Task: estimate the LDA result for CoTiB2 (P21/c, No. 14) (remark: doubtful: it includes the strain energy of another functional's geometry).
Answer: E_form -0.62 eV per atom